Simulation summary

CaOs₂O₆ [No. 62] / HSE / computed band gap E_g: 1.62 eV
Ag₄RuO₅ [No. 2] / r²SCAN / computed band gap E_g: 0.16 eV